Calculated properties

crystal & space group & system & method & electron work function [eV] \\
\hline
ordered Zr$_2$Ge$_{0.5}$Si$_{0.5}$ & P4/mcc & (101)-oriented surface, thickness t = 4.1 Å & r2SCAN+SOC & 3.50 \\